Simulation summary

Task: estimate the r²SCAN result for a C dangling bond with three Si back bonds near the interface of SiO<sub>2</sub> on 4H-SiC{0001} polar faces (0.8 Å into the 4H-SiC from interface 2, the C face, (000-1), of 4H-SiC against SiO2, total charge +1, reaction: C-H → bare C + H in a nearby bond) (remark: one path at one site in one model; the same calculation in HSE06 missed its lab check).
Answer: energy of the transition state relative to the neutral passivated site alone and a hole at the valence edge of 4H-SiC 3.42 eV and energy of the final state relative to the neutral passivated site alone and a hole at the valence edge of 4H-SiC 2.65 eV